Simulation summary

| formula | space group | system | method | result |
|---|---|---|---|---|
| SrSn2Ge2 | - | (11-20) slab, about 10 Å thick (on the ordered crystal's own axes) | HSE06 | calculated band gap 0.00 eV |
| VPt4Ni3 | I4/mmm | - | HSE06 | electronic density of states near the Fermi level (within about 0.4 eV) 0.262 states/eV per atom; spin polarization near the Fermi level -24.59 %; maximum local spin moment 1.346 μB |
| Ni8Sn2Sb | Immm | neutral Ni vacancy (10-fold site), 33-atom cell | r2SCAN | average outward movement of the atoms coordinating the defect site -0.021 Å; largest atomic shift in the host crystal 0.123 Å |
| VSiTe | P4/nmm | sheet, 2 layers | LDA | electron work function 4.74 eV |
| Zr2PdAu3 | P4mm | neutral Zr-on-Au antisite defect (next to 5 Au and 5 Zr), 24-atom cell | r2SCAN | electronic density of states near the Fermi level (within about 0.4 eV) 0.616 states/eV per atom |
| (010)-oriented ordered Bi2Se0.5Te2.5 surface | C2/m | 6.5 Å film | HSE12 | CBM depth below vacuum 4.11 eV |
| Tl2MnSnBr6 | R-3 | - | HSE06 | maximum local spin moment 4.562 μB |
| CaLa2Zn | P4mm | - | v2-sregTM | electronic density of states near the Fermi level (within about 0.2 eV) 1.220 states/eV per atom; average Fermi velocity 2.722 10⁵ m/s |